Simulation summary

Formula; Space group; Functional; Optical absorption per unit volume of a small spherical particle in water between 400 and 700 nm [μm²/μm³]; Optical absorption per unit volume of a small spherical particle in water between 700 and 1350 nm [μm²/μm³]
CaNbPd₆; P4/mmm, no. 123; r²SCAN; 11; 2.4